DFT results

Q: What does r²SCAN give for SrHCl<sub>3</sub> in P2<sub>1</sub>/c?
A: The number of electrons in occupied 1s states per H atom is 0.5, the occupied H 1s band centre relative to the VBM is -5.15 eV, the number of electrons in occupied 3p states per Cl atom is 5.7 and the occupied Cl 3p band centre relative to the VBM is -1.22 eV.

Q: What does r²SCAN give for Zr5CBi3 in P63/mcm?
A: The number of electrons in occupied 4d states per Zr atom is 3.2, the occupied Zr 4d band centre relative to E<sub>F</sub> is -2.46 eV, the number of electrons in occupied 2p states per C atom is 3.3, the occupied C 2p band centre relative to E<sub>F</sub> is -3.51 eV, the number of electrons in occupied 6s states per Bi atom is 1.6 and the occupied Bi 6s band centre relative to E<sub>F</sub> is -12.09 eV.

Q: What does r²SCAN give for Lu(OH)<sub>3</sub> in R-3?
A: The number of electrons in occupied 5d states per Lu atom is 1.1, the occupied Lu 5d band centre relative to the VBM is -2.70 eV, the number of electrons in occupied 4f states per Lu atom is 14, the occupied Lu 4f band centre relative to the VBM is -1.23 eV, the number of electrons in occupied 2p states per O atom is 5.0 and the occupied O 2p band centre relative to the VBM is -2.33 eV.

Q: What does r2SCAN+rVV10 give for Rb<sub>2</sub>PbBi<sub>2</sub> in C2/m?
A: The number of electrons in occupied 4p states per Rb atom is 6.0, the occupied Rb 4p band centre relative to the VBM is -12.26 eV, the number of electrons in occupied 6s states per Pb atom is 1.8, the occupied Pb 6s band centre relative to the VBM is -8.27 eV, the number of electrons in occupied 6p states per Pb atom is 2.4 and the occupied Pb 6p band centre relative to the VBM is -2.13 eV.

Q: What does r²SCAN give for PdCrGeO6 in P42nm?
A: The number of electrons in occupied 4d states per Pd atom is 7.8, the occupied Pd 4d band centre relative to the VBM is -4.31 eV, the number of electrons in occupied 3d states per Cr atom is 3.9, the occupied Cr 3d band centre relative to the VBM is -3.15 eV, the number of electrons in occupied 4s states per Ge atom is 0.6 and the occupied Ge 4s band centre relative to the VBM is -8.45 eV.

Q: What does r²SCAN give for LaPd<sub>3</sub>Ge in Cmcm?
A: The number of electrons in occupied 4s states per Ge atom is 1.4, the occupied Ge 4s band centre relative to E<sub>F</sub> is -9.32 eV, the number of electrons in occupied 4p states per Ge atom is 2.8 and the occupied Ge 4p band centre relative to E<sub>F</sub> is -3.54 eV.

Task: estimate the r2SCAN+rVV10 result for La<sub>8</sub>Ge<sub>3</sub>Sb<sub>3</sub> in C2.
Answer: number of electrons in occupied 4p states per Ge atom 3.0, occupied Ge 4p band centre relative to E<sub>F</sub> -1.59 eV, number of electrons in occupied 5s states per Sb atom 1.5, occupied Sb 5s band centre relative to E<sub>F</sub> -9.31 eV, number of electrons in occupied 5p states per Sb atom 3.6 and occupied Sb 5p band centre relative to E<sub>F</sub> -2.59 eV

Q: What does r2SCAN+U give for Na<sub>4</sub>NiSeO<sub>6</sub> in C2?
A: The number of electrons in occupied 3d states per Ni atom is 8.2, the occupied Ni 3d band centre relative to the VBM is -2.60 eV, the number of electrons in occupied 4p states per Se atom is 1.5, the occupied Se 4p band centre relative to the VBM is -6.20 eV, the number of electrons in occupied 2p states per O atom is 5.1 and the occupied O 2p band centre relative to the VBM is -2.47 eV.

Task: estimate the r²SCAN result for VNi<sub>6</sub>Ir in Amm2.
Answer: number of electrons in occupied 3d states per V atom 3.9, occupied V 3d band centre relative to E<sub>F</sub> -2.71 eV, number of electrons in occupied 3d states per Ni atom 8.8, occupied Ni 3d band centre relative to E<sub>F</sub> -2.25 eV, number of electrons in occupied 5d states per Ir atom 8.0 and occupied Ir 5d band centre relative to E<sub>F</sub> -3.79 eV

Task: estimate the r²SCAN result for TaPt3 in P21/m.
Answer: number of electrons in occupied 5d states per Ta atom 3.8, occupied Ta 5d band centre relative to E<sub>F</sub> -3.81 eV, number of electrons in occupied 5d states per Pt atom 8.9 and occupied Pt 5d band centre relative to E<sub>F</sub> -4.00 eV

Q: What does r²SCAN give for KUO2(NO3)3 in C2/c?
A: The number of electrons in occupied 2p states per N atom is 1.8, the occupied N 2p band centre relative to the VBM is -7.31 eV, the number of electrons in occupied 2p states per O atom is 4.4 and the occupied O 2p band centre relative to the VBM is -2.54 eV.

Task: estimate the r²SCAN result for ScV<sub>4</sub>Al<sub>8</sub> in I4/mmm.
Answer: number of electrons in occupied 3d states per Sc atom 1.8, occupied Sc 3d band centre relative to E<sub>F</sub> -1.53 eV, number of electrons in occupied 3d states per V atom 4.0, occupied V 3d band centre relative to E<sub>F</sub> -1.44 eV, number of electrons in occupied 3p states per Al atom 2.3 and occupied Al 3p band centre relative to E<sub>F</sub> -3.07 eV

Task: estimate the r2SCAN+rVV10 result for C<sub>3</sub>H<sub>7</sub>MgNO<sub>7</sub> in P2<sub>1</sub>2<sub>1</sub>2<sub>1</sub>.
Answer: number of electrons in occupied 2p states per O atom 4.8 and occupied O 2p band centre relative to the VBM -2.91 eV

Task: estimate the r2SCAN+rVV10 result for Cu<sub>3</sub>MoCl<sub>9</sub> in Cc.
Answer: number of electrons in occupied 3d states per Cu atom 9.5, occupied Cu 3d band centre relative to E<sub>F</sub> -1.78 eV, number of electrons in occupied 4d states per Mo atom 4.6, number of electrons in occupied 3p states per Cl atom 5.4 and occupied Cl 3p band centre relative to E<sub>F</sub> -3.40 eV

Task: estimate the r²SCAN result for V<sub>6</sub>NiPd in Pm-3.
Answer: number of electrons in occupied 3d states per V atom 4.0, occupied V 3d band centre relative to E<sub>F</sub> -1.74 eV, number of electrons in occupied 3d states per Ni atom 8.7, occupied Ni 3d band centre relative to E<sub>F</sub> -2.58 eV, number of electrons in occupied 4d states per Pd atom 9.1 and occupied Pd 4d band centre relative to E<sub>F</sub> -4.72 eV

Q: What does r2SCAN+rVV10 give for C<sub>14</sub>H<sub>12</sub>BNO<sub>8</sub> in P-1?
A: The number of electrons in occupied 2p states per C atom is 2.6, the occupied C 2p band centre relative to the VBM is -4.51 eV, the number of electrons in occupied 1s states per H atom is 0.6, the occupied H 1s band centre relative to the VBM is -5.97 eV, the number of electrons in occupied 2p states per B atom is 1.3 and the occupied B 2p band centre relative to the VBM is -4.19 eV.

Task: estimate the r²SCAN result for Cs<sub>3</sub>PbF<sub>6</sub> in P2<sub>1</sub>/c.
Answer: number of electrons in occupied 5p states per Cs atom 5.9, occupied Cs 5p band centre relative to the VBM -7.27 eV, number of electrons in occupied 6s states per Pb atom 1.4, occupied Pb 6s band centre relative to the VBM -5.81 eV, number of electrons in occupied 6p states per Pb atom 0.7 and occupied Pb 6p band centre relative to the VBM -4.41 eV

Q: What does r2SCAN+rVV10 give for Ag<sub>3</sub>InAl<sub>2</sub>Se<sub>6</sub> in I-4?
A: The number of electrons in occupied 4p states per Se atom is 4.7 and the occupied Se 4p band centre relative to the VBM is -2.80 eV.

Task: estimate the r²SCAN result for Tl3Cd2F7 in I4/mmm.
Answer: number of electrons in occupied 6s states per Tl atom 1.9, occupied Tl 6s band centre relative to the VBM -2.16 eV, number of electrons in occupied 6p states per Tl atom 0.4, occupied Tl 6p band centre relative to the VBM -2.58 eV, number of electrons in occupied 4d states per Cd atom 9.9 and occupied Cd 4d band centre relative to the VBM -5.37 eV

Q: What does r²SCAN give for Zr<sub>2</sub>NbGa in P4/mmm?
A: The number of electrons in occupied 4p states per Ga atom is 2.3 and the occupied Ga 4p band centre relative to E<sub>F</sub> is -2.16 eV.

Q: What does r²SCAN give for BaAu2As2 in C2/m?
A: The number of electrons in occupied 5p states per Ba atom is 6.0, the occupied Ba 5p band centre relative to E<sub>F</sub> is -13.81 eV, the number of electrons in occupied 5d states per Au atom is 9.7, the occupied Au 5d band centre relative to E<sub>F</sub> is -4.67 eV, the number of electrons in occupied 4s states per As atom is 1.8 and the occupied As 4s band centre relative to E<sub>F</sub> is -11.18 eV.

Q: What does r²SCAN give for Y3MgRh2 in P4/mmm?
A: The number of electrons in occupied 4d states per Y atom is 2.1, the occupied Y 4d band centre relative to E<sub>F</sub> is -2.10 eV, the number of electrons in occupied 4d states per Rh atom is 8.4 and the occupied Rh 4d band centre relative to E<sub>F</sub> is -2.45 eV.

Task: estimate the r²SCAN result for Li<sub>2</sub>CeSnS<sub>4</sub> in P2/m.
Answer: number of electrons in occupied 3p states per S atom 4.8 and occupied S 3p band centre relative to E<sub>F</sub> -2.97 eV

Task: estimate the r²SCAN result for Mg2MnPd4Sb in R-3m.
Answer: number of electrons in occupied 5p states per Sb atom 3.8 and occupied Sb 5p band centre relative to E<sub>F</sub> -4.19 eV